First-principles data

Within PBE+D3(BJ), Zn<sub>2</sub>PBr (space group No. 156) is found to have an elastic constant C44 of 6.14 GPa and a Poisson's ratio (Hill average) of 0.327.
Within rVV10, CdPSe3 (space group R-3) is found to have an elastic constant C44 of 9.59 GPa and a Poisson's ratio (Hill average) of 0.282.
AlIn<sub>4</sub>P<sub>5</sub> (space group No. 160) was studied in PET-OMat-S (machine-learned potential), where its elastic constant C44 equals 29.55 GPa.
Within Stillinger-Weber (force field), Hg4ZnSeTe4 (space group R3m) is found to have an elastic constant C44 of 13.76 GPa.
Ni2Al5 (space group P63/mmc) was studied in SevenNet-l3i5 (machine-learned potential), where its elastic constant C44 equals 41.62 GPa and its Poisson's ratio (Hill average) equals 0.352.
Within SevenNet-0+D3(BJ) (machine-learned potential), In4GaP5 (space group R3m) is found to have an elastic constant C44 of 23.94 GPa.
Within MACE-MPA-0 (machine-learned potential), Zr<sub>2</sub>Hf<sub>3</sub>C<sub>2</sub>N<sub>3</sub> (space group No. 160) is found to have an elastic constant C44 of 178.5 GPa and a Poisson's ratio (Hill average) of 0.245.
Within DFT-LDA, CdMgTe<sub>2</sub> (space group No. 122) is found to have an elastic constant C44 of 18.38 GPa, a Poisson's ratio (Hill average) of 0.362, a longitudinal speed of sound in a polycrystal of 3.510 km/s, a transverse speed of sound in a polycrystal of 1.634 km/s and an elastic Debye temperature of 170.8 K.
TiAlGa2O6 (space group R3) was studied in MACE-MPA-0 (machine-learned potential), where its elastic constant C44 equals 71.29 GPa, its highest zone-centre vibration of the computed cell equals 612.7 cm⁻¹, its energy of mixing from AlGa3O6 and Ti3AlO6 in the R3 structure equals 20.93 meV/atom, its Poisson's ratio (Hill average) equals 0.311, its longitudinal speed of sound in a polycrystal equals 7.490 km/s and its transverse speed of sound in a polycrystal equals 3.925 km/s.
Within PET-OMat-S (machine-learned potential), Cd<sub>5</sub>S<sub>3</sub>SeTe (space group No. 160) is found to have an elastic constant C44 of 14.18 GPa.
Sn<sub>2</sub>NiPtZr<sub>2</sub> (space group No. 160) was studied in MACE-MPA-0 (machine-learned potential), where its elastic constant C44 equals 58.53 GPa.
Sn<sub>2</sub>KRbO<sub>3</sub> (space group No. 166) was studied in SevenNet-0 (machine-learned potential), where its elastic constant C44 equals 5.35 GPa, its highest zone-centre vibration of the computed cell equals 603.7 cm⁻¹, its Poisson's ratio (Hill average) equals 0.217, its longitudinal speed of sound in a polycrystal equals 2.930 km/s, its transverse speed of sound in a polycrystal equals 1.760 km/s and its elastic Debye temperature equals 202.7 K.